Simulation summary

GGA-PBE predicts that the neutral antimony vacancy (V_Sb) in InPd₂Sb in P4/mmm, No. 123 (32-atom supercell, elemental reference states) (remark: doubtful: it includes the strain energy of another functional's geometry) has an E_f of -0.24 eV.
PET-OMat-S (machine-learned potential) predicts that Ni₂CoFeB₂ in Fmm2, No. 42 has an atomic volume of 8.7 A^3/atom.
GGA-PBE gives the (10-10) surface of TiS in P63/mmc (13.8 Å film) a work function of 3.98 eV.
GGA-PBE predicts that InGaAsBi in R3m, No. 160 has a ΔEf of -0.13 eV/atom.